DFT results

With revTPSS, we obtain for tetragonal AuNiP (space group P4/nmm) a density of states within about 0.2 eV of the Fermi level of 0.670 states/eV per atom.
Calculations on tetragonal ordered Hf0.5Ti0.5Al (space group P4/mmm) ([001], [110] shear strain component = +4.5%) with MS-PBEl yield a density of states within about 0.2 eV of the Fermi level of 0.755 states/eV per atom, a mean Fermi velocity of 4.346 10⁵ m/s, an energy relative to the unstrained cell of 12.04 meV/atom and a shear stress of 4.878 GPa.
With r2SCAN+D3(BJ), we obtain for monoclinic TiMoReS6 (space group Cm) (at 3 GPa) a density of states within about 0.2 eV of the Fermi level of 0.174 states/eV per atom.
With PBEsol+SOC, we obtain for inverse Heusler Fe2NiGa (lattice parameters set to Fe2NiSi values) a density of states within about 0.2 eV of the Fermi level of 0.582 states/eV per atom, a largest spin moment on one atom of 2.556 μB and a largest orbital moment on one atom, in size of 0.052 μB.
Calculations on InGa (space group P4/mmm) with SCAN yield a density of states within about 0.2 eV of the Fermi level of 0.387 states/eV per atom.
With r2SCAN, we obtain for Co2N (space group Pnnm) (+1.8% shear strain between [010] and [100]) a density of states within about 0.2 eV of the Fermi level of 0.792 states/eV per atom, an energy relative to the unstrained cell of 1.362 meV/atom and a shear stress of 2.728 GPa.
With HLE17, we obtain for Cu2CrBr6 (space group R-3) (on the lattice of Cu2MoBr6) a density of states within about 0.2 eV of the Fermi level of 0.885 states/eV per atom, a spin polarisation near the Fermi level of 81.13 % and a largest spin moment on one atom of 3.452 μB.
With HSE06, we obtain for trigonal W2TiSiC4 (space group P3m1) (ε_biax = +2% in the (0001) plane) a density of states within about 0.2 eV of the Fermi level of 0.358 states/eV per atom, an energy relative to the unstrained cell of 10.57 meV/atom and a mean in-plane stress, positive in tension of 6.727 GPa.
Calculations on Sc2PBi (space group P63/mmc) with LDA (remark: doubtful: it relaxed to a cell whose proportions differ from the given one's by over 8%) yield a density of states within about 0.2 eV of the Fermi level of 0.670 states/eV per atom.
Calculations on tetragonal Hf2Mn (space group I4/mmm) (lattice parameters set to Ta2Mn values) with mBEEF yield a density of states within about 0.2 eV of the Fermi level of 0.813 states/eV per atom and a mean Fermi velocity of 3.885 10⁵ m/s.
With PBEsol, we obtain for hexagonal Au2Pd3In (space group P-6m2) a density of states within about 0.2 eV of the Fermi level of 1.216 states/eV per atom, a shear modulus (Hill average) of 23.80 GPa, a Young's modulus (Hill average) of 67.73 GPa, an elastic constant C11 of 189.3 GPa, an elastic constant C12 of 140.2 GPa and an elastic constant C13 of 121.3 GPa.
Calculations on trigonal TiWVC3 (space group P3m1) (ε_biax = -0.5% in the (10-10) plane) with OFR2 yield a density of states within about 0.2 eV of the Fermi level of 0.479 states/eV per atom.
Calculations on trigonal TiPt2Se4Te2 (space group P-3m1) (ε_[11-20] = +2%, uniaxial) with LDA yield a density of states within about 0.2 eV of the Fermi level of 0.491 states/eV per atom, a spin polarisation near the Fermi level of 18.35 % and a largest spin moment on one atom of 0.159 μB.
Calculations on rhombohedral MgLuCu3Ag (space group R3m) with HSE06 yield a density of states within about 0.2 eV of the Fermi level of 0.414 states/eV per atom.
With HSE06, we obtain for hexagonal SrAg2Al3 (space group P6/mmm) (lattice parameters set to SrPd2Al3 values) a density of states within about 0.2 eV of the Fermi level of 0.255 states/eV per atom.
With SCAN+rVV10, we obtain for trigonal CaRuNiO6 (space group P312) a density of states within about 0.2 eV of the Fermi level of 0.419 states/eV per atom, a spin polarisation near the Fermi level of 100 % and a largest spin moment on one atom of 1.356 μB.
With LDA+SOC, we obtain for L12 Ni3Ge (space group Pm-3m) (-3% biaxial strain in the (111) plane) (remark: doubtful: the average over energy may be far from the value at the Fermi level itself, and can even change the other way) a density of states within about 0.2 eV of the Fermi level of 0.552 states/eV per atom.
Calculations on cubic Ba2ScTiO6 (space group Fm-3m) with HSE06 yield a density of states within about 0.2 eV of the Fermi level of 0.514 states/eV per atom.
With LDA, we obtain for Pd3TeS2Se3 (space group P3m1) a density of states within about 0.2 eV of the Fermi level of 0.462 states/eV per atom.
With optB88-vdW, we obtain for tetragonal CdCuOS (space group P4/nmm) a density of states within about 0.2 eV of the Fermi level of 0.351 states/eV per atom.
Calculations on tetragonal Ti3WIn2 (space group P4/mmm) with LDA yield a density of states within about 0.2 eV of the Fermi level of 0.655 states/eV per atom.
Calculations on hexagonal ordered LaCuSb0.5P0.5 (space group P-6m2) with TM yield a density of states within about 0.2 eV of the Fermi level of 0.810 states/eV per atom.
With PBEsol, we obtain for tetragonal Rh3Sn (space group I4/mmm) (ε_biax = -1% in the (100) plane) a density of states within about 0.2 eV of the Fermi level of 1.296 states/eV per atom, a mean Fermi velocity of 2.045 10⁵ m/s, an energy relative to the unstrained cell of 3.029 meV/atom and a mean in-plane stress, positive in tension of -3.286 GPa.
With r2SCAN+rVV10+SOC, we obtain for cubic Zr2MoCu (space group Fm-3m) a density of states within about 0.2 eV of the Fermi level of 0.684 states/eV per atom and a mean Fermi velocity of 4.336 10⁵ m/s.